{"compound": "Cd2OTe", "space_group": "I-42d", "system": "+1.5% (001) biaxial strain", "method": "PET-OMat-S (machine-learned potential)", "ΔE vs. the undeformed cell [meV atom⁻¹]": 0.841, "mean in-plane stress σ∥ (positive = tensile) [GPa]": 0.391}
{"compound": "barium monoaluminate", "space_group": "Ama2", "system": "-1% (001) biaxial strain", "method": "r2SCAN meta-GGA", "ΔE vs. the undeformed cell [meV atom⁻¹]": 1.876, "mean in-plane stress σ∥ (positive = tensile) [GPa]": -2.050}